Simulation summary

DFT (PBEsol) predicts that ordered Sr0.5Ca0.5AuAs [No. 44] (remark: doubtful: the cell and its end members may not have kept one structure) has an E_mix (ref. SrAuAs and CaAuAs, both P63/mmc) of 8.078 meV per atom.

PET-OMat-S (machine-learned potential) gives Ga2NAs [No. 115] (+4.5% shear deformation between [110] and [001]) an energy difference ΔE with respect to the unstrained lattice of 6.601 meV per atom and a shear stress of 2.609 GPa.

DFT (r2SCAN) predicts that SnPbSi2O8 [C2/m] has an atomic volume of 10 Å³ per atom.

BEEF-vdW gives Al2Hf3B4 [No. 155] (-1.6% uniaxial deformation along [1-100]) an electronic density of states near the Fermi level (within about 0.2 eV) of 0.134 states/eV per atom, an energy difference ΔE with respect to the unstrained lattice of 2.861 meV per atom and a stress along the uniaxial loading direction (positive for tension) of -4.633 GPa.

r2SCAN+SOC predicts that ordered PbSi0.5Ge1.5 [No. 8] (P = 4 GPa) has an atomic volume of 26 Å³ per atom.

r2SCAN+rVV10 gives Pb3Ge2Si [No. 156] an electronic density of states near the Fermi level (within about 0.2 eV) of 0.107 states/eV per atom.

DFT (PBEsol) gives GaInYLa [No. 99] an atomic volume of 26 Å³ per atom.

optB88-vdW predicts that AlCaSi [No. 74] has an electronic density of states near the Fermi level (within about 0.2 eV) of 0.370 states/eV per atom.

DFT (PBEsol) predicts that Al3Cu2Tb [No. 191] has a net magnetization of 1.0 μB per atom.

DD-PBE0 predicts that PSeCl [No. 160] has a computed direct band gap of 1.323 eV.

DFT (PBEsol) predicts that AuFeF6 [No. 148] (remark: without LO-TO splitting) has a highest-frequency Γ mode without LO–TO splitting of 503 cm⁻¹.

GFN1-xTB (tight binding) predicts that In2AlP2As [I-4m2] (-0.8% biaxial strain in the (001) plane) has an energy difference ΔE with respect to the unstrained lattice of 0.704 meV per atom and a mean biaxial stress (tension positive) of -0.570 GPa.

r2SCAN+D4 predicts that ordered InSeBr0.5I0.5 [No. 8] has an E_form of -0.8 eV per atom.

DFT (PBEsol) predicts that MgZrSi [No. 187] has a C13 of 83.32 GPa, a C33 of 90.28 GPa, a C44 of 64.17 GPa, a direction-averaged Drude plasma frequency of 4.333 eV, a basal-plane Drude plasma energy ħω_p of 2.863 eV and a Drude plasma frequency for light polarized along c of 6.320 eV.

HSE06+D3(BJ) predicts that ordered WS0.75Se1.25 [No. 156] has a computed band-gap energy of 0.8 eV.

PBEsol+U predicts that ordered HgSe0.4Te0.6 [No. 160] (in the unit cell of Cd5Se2Te3) has a computed band-gap energy of 0.0 eV.

PET-OMat-S (machine-learned potential) gives PbSnGe2Si8 [No. 1] ((010) in-plane biaxial strain of +2.4%, no out-of-plane cell relaxation) a lowest optical phonon frequency at Γ (imaginary shown as negative) of 58.92 cm⁻¹.

HISS gives ordered Fe3Sn0.5Ge0.5 [No. 123] (in the unit cell of Fe6GaGe) a net magnetization of 2.2 μB per atom.

HSE06+D3(BJ) gives Mg2SCl2 [No. 166] a computed direct band gap of 5.471 eV.

DFT (LDA) gives RhRbCs2F6 [No. 148] a θD^el of 160.6 K.

DFT (PBEsol) gives Ba4Nb2O9 [P63/m] a lowest optical phonon frequency at Γ (imaginary shown as negative) of 40.42 cm⁻¹, an average high-frequency dielectric constant of 4.084, a mean long-wavelength refractive index of 2.021 and a birefringence n∥ − n⊥ relative to the optic axis of -0.133.

DFT (r2SCAN) gives ZnTiN2 (zinc titanium nitride) [No. 122] (+1.12% shear deformation between [001] and [100]) (remark: without LO-TO splitting) a highest-frequency Γ mode without LO–TO splitting of 771 cm⁻¹.

DFT (LDA) predicts that IrVSi [No. 216] (remark: doubtful: the gap is so narrow that the bands may be crossed or inverted) has a computed direct band gap of 0.787 eV.

DFT (r2SCAN) gives ordered Hg0.5Cd0.5Se0.25Te0.75 [No. 42] (remark: without LO-TO splitting) a highest-frequency Γ mode without LO–TO splitting of 172 cm⁻¹.